DFT results

| formula | system | functional | remark | ¹¹⁵In quadrupolar coupling constant C_Q [MHz] |
|---|---|---|---|---|
| InGaZnO4 (amorphous, low density, 4.75 g/cm³) | In atom (bonded to 5 O; 2.80 Å from the defect) at interstitial H (charge -1; as a hydroxyl; nearest metals Ga at 2.5 Å, Zn at 2.7 Å, In at 2.8 Å, In at 3.1 Å and In at 3.1 Å) | HSE06 on r2SCAN geometries | such values missed their lab check, which had only other elements; a learned potential made the glass; metals trap two of the electrons, and in HSE06 such forms are almost never as stable as charge +1; includes a lasting rearrangement of the glass | -393 |